{"formula": "the reaction MoO(C2H5)Cl3* → MoOCl3* + C2H5* on Mo(110)", "xc": "rev-vdW-DF2", "remark": "this method puts whole depositions too far uphill", "reaction energy (each species adsorbed separately) [eV]": -1.20}
{"formula": "clean Cu(111) surface", "case": "reaction [C5H4N]* + HfI4 → I* + [C5H4N]HfI3* at a full inhibitor layer of pyridine (bound by pyridine → C5H4N* + ½ H2; 4.7 per nm²), less one molecule per cell,, 1.48 nm² cell", "xc": "rev-vdW-DF2//r2SCAN+rVV10", "remark": "not checked against measurements; a product has no bond to the surface, and might desorb", "reaction energy (from the separated reactants to the adsorbed products) [eV]": -1.61}
{"formula": "the reaction CHCHCHCHCCHC* + O* → CCHCHCHCCHC* + OH* on Ni(111)", "xc": "r2SCAN+rVV10//rev-vdW-DF2", "remark": "not checked against measurements", "reaction energy (each species adsorbed separately) [eV]": -0.05}
{"formula": "H atom transfer from adsorbed Ta(CH₃)₃Cl₂ to the Si-terminated TaSi₂(101̄2) surface, leaving Ta(CH₂)(CH₃)₂Cl₂*", "xc": "optB88-vdW//rev-vdW-DF2", "remark": "this method puts whole depositions too far uphill", "reaction energy (each species adsorbed separately) [eV]": -0.47}
{"formula": "H/O/TiN(111) with a full O layer on the next-layer N sites and an H:O ratio of 1:3, H sitting on O", "case": "reaction O-H* + Mo(cht)(CO)3 → O-Mo(CO)3(cht·H)* (Mo(cht)(CO)3 = tricarbonyl(cycloheptatriene)molybdenum), 0.93 nm² cell", "xc": "rev-vdW-DF2//r2SCAN+rVV10", "remark": "not checked against measurements; a structure isn't fully relaxed", "reaction energy (from the separated reactants to the adsorbed products, with the surface annealed) [eV]": -0.36}
{"formula": "H-covered 4H-SiC(0001) with bilayer steps, apart from the reacting sites", "case": "reaction F* + H* → HF(g) (recombinative desorption) at an atom of a step's edge and a top atom bonded to it (C-F and Si-H), 2.62 nm² cell", "xc": "r2SCAN+rVV10", "remark": "not checked against measurements", "reaction energy (to the separated products) [eV]": 1.44, "reaction energy (to the adsorbed products, before desorption) [eV]": 0.82, "desorption energy of the gaseous product [eV]": 0.61}
{"formula": "dissociation of adsorbed SiH₂CH₃ into adsorbed CH₃ and SiH₂ on the Si-terminated (112) surface of tetragonal WSi₂", "xc": "optB88-vdW//rev-vdW-DF2", "remark": "not checked against measurements", "reaction energy (each species adsorbed separately) [eV]": -0.36}
{"formula": "dissociation of adsorbed SiBrN(CH₃)₂ into adsorbed N(CH₃)₂ and SiBr on the Si-terminated (112) surface of tetragonal MoSi₂", "xc": "RPBE//rev-vdW-DF2", "remark": "not checked against measurements; the surface itself rearranges", "reaction energy (each species adsorbed separately) [eV]": -0.26}
{"formula": "amorphous SiO₂ with 4.1 OH per 100 Å² of surface", "case": "reaction WCl5 → WCl4* + Cl*, 1.45 nm² cell", "xc": "r2SCAN+rVV10", "remark": "not checked against measurements; one patch of a glass that a learned potential made; the slab has a lower form", "reaction energy (from the separated reactants to the adsorbed products) [eV]": -1.25}
{"formula": "elementary step Mo(NH)Cl₄* → Mo(NH)Cl₃* + Cl* on β-Mo₂N(001) (Mo/N termination)", "xc": "rev-vdW-DF2", "remark": "this method puts whole depositions too far uphill; the program warned about an electronic state", "reaction energy (each species adsorbed separately) [eV]": -0.72}
{"formula": "cyclo[CH(SiI₂)CHCHCHCH]* to cyclo[CH(SiI)CHCHCHCH]* + I* over Ru/Si-terminated CsCl-type RuSi(110)", "xc": "RPBE//rev-vdW-DF2", "remark": "not checked against measurements", "reaction energy (each species adsorbed separately) [eV]": -0.43}
{"formula": "reaction Ru(dmbd)(CO)2* → Ru(CO)2* + dmbd* on Ru(10-15)", "case": "dmbd: 2,3-dimethylbutadiene", "xc": "RPBE//rev-vdW-DF2", "remark": "this method puts whole depositions too far uphill; a bond is so stretched that an adsorbate may be little more than its pieces", "reaction energy (each species adsorbed separately) [eV]": -0.51}
{"formula": "the reaction CH3CH(CH3)NCCH3* → CH3C(CH3)NCCH3* + H* on Al-terminated θ-CuAl2(001)", "xc": "optB88-vdW//rev-vdW-DF2", "remark": "not checked against measurements", "reaction energy (each species adsorbed separately) [eV]": 0.38}
{"formula": "reaction Pt(MeCp)(CH3)3* + H* → Pt(CH3)3* + MeCpH* on Si-terminated PtSi(011) (axes b < a < c)", "case": "MeCpH: 1-methylcyclopentadiene", "xc": "r2SCAN+rVV10//rev-vdW-DF2", "remark": "this method puts whole depositions too far uphill", "reaction energy (each species adsorbed separately) [eV]": -2.29}
{"formula": "reaction Rh(EtCp)(chd)* + O* → Rh(cyclo[CH2CHCHCHCHCH])(EtCp)* + OH* on Rh(111)", "case": "chd: 1,3-cyclohexadiene", "xc": "RPBE//rev-vdW-DF2", "remark": "this method puts whole depositions too far uphill", "reaction energy (each species adsorbed separately) [eV]": -0.62}
{"formula": "MgSiO₃ (amorphous)", "case": "reaction Si-O + NH3 → Si-NH2 + H-O of one molecule with one Si-O bond, lowest found in a search over such bonds", "xc": "PBE0-D3(BJ) on r2SCAN+rVV10 geometries", "remark": "the same calculation in r2SCAN+rVV10 missed its lab check on reaction energies; a learned potential made the glass; the search is unsure in glasses with a metal; the attacked bond doesn't fully break", "reaction energy (from the free gas and the empty glass, negative if favourable) [eV]": -0.23}
{"formula": "clean bixbyite In₂O₃(111)", "case": "ligand transfer O* + BBr3 → O-BBr2* + Br*, which hands Br to a top In atom (originally bonded to 5 O), 1.78 nm² cell", "xc": "HSE06-D3(BJ)//r2SCAN+rVV10", "remark": "not checked against measurements; the ligand ends on another atom", "reaction energy (from the separated reactants to the product) [eV]": -2.12, "reaction energy (from the separated reactants to the product, at the best site found) [eV]": -3.65}
{"formula": "hydroxylated monoclinic ZrO₂(1̄11) with 4.5 bridging OH nm⁻²", "case": "reaction O-H* + MoO2Cl2 → O-MoO2Cl* + HCl at a full inhibitor layer of (dimethylamino)trimethylsilane (bound by SiMe3(NMe2) + H* → SiC3H9* + C2H7N; 3.0 per nm²), less one molecule per cell,, 1.33 nm² cell", "xc": "ωB97M-V//r2SCAN+rVV10", "remark": "not checked against measurements", "reaction energy (from the separated reactants to the separated products) [eV]": -1.40}
{"formula": "bare Si(001)-2×1 surface", "case": "reaction SiH3Cl(g) → SiH2Cl* + H* (dissociative adsorption) at neighbouring atoms of two dimers in one row (bare Si and bare Si), 2.36 nm² cell", "xc": "RPBE//r2SCAN+rVV10", "remark": "not checked against measurements; the path was followed in a higher electronic state", "reaction energy (from the separated reactants to the product) [eV]": -1.34}
{"formula": "CH₃NCH₂* → CH₃N* + CH₂* on Ni/Si-terminated NiSi(111)", "xc": "optB88-vdW//rev-vdW-DF2", "remark": "not checked against measurements", "reaction energy (each species adsorbed separately) [eV]": -0.30}
{"formula": "amorphous SiCN:H with a hydrogen content of 39 at.% (simulation cell Si₃₆N₂₂C₂₈H₅₄)", "case": "reaction Si-H + HBr → Si-Br + H2 of one molecule with one Si-H bond, at one 1.49 Å bond picked for a low product, with the attacked Si bonded to 1 H and 3 N, and the leaving H to 1 Si", "xc": "r2SCAN on r2SCAN+rVV10 geometries", "remark": "the same calculation in r2SCAN+rVV10 missed its lab check on reaction energies; the glass is a bond-switching model", "reaction energy (from the free gas and the empty glass, with the by-product removed to the gas, negative if favourable) [eV]": -0.96}
{"formula": "the reaction Si2H6* → 2 SiH3* on Si-terminated CoSi2(111) precovered with 3.6 CO per nm²", "case": "1.12 nm² cell", "xc": "r2SCAN+rVV10//rev-vdW-DF2", "remark": "not checked against measurements", "reaction energy (each species adsorbed separately) [eV]": -1.18}
{"formula": "Al(CH₂CHCH₂)(C₂H₅)₂* → Al(CH₂CHCH₂)(C₂H₅)* + C₂H₅* on Al/Ir-terminated IrAl(110)", "xc": "optB88-vdW//rev-vdW-DF2", "remark": "this method puts whole depositions too far uphill", "reaction energy (each species adsorbed separately) [eV]": -0.30}
{"formula": "the reaction CH3CH(CH2)OH* → CH3C(CH2)OH* + H* on Ir(111)", "xc": "r2SCAN+rVV10//rev-vdW-DF2", "remark": "not checked against measurements", "reaction energy (each species adsorbed separately) [eV]": -0.36}